| Formula | Symmetry | Method | Near-Fermi-level density of states (DOS, window half-width ≈ 0.2 eV) [states/eV per atom] | Mean magnitude of the group velocity on the Fermi surface [10⁵ m/s] | Relative energy vs. the P6/mmm polymorph [meV per atom] |
|---|---|---|---|---|---|
| alpha-titanium | P63/mmc | LDA | 1.066 | 2.733 | 24.03 |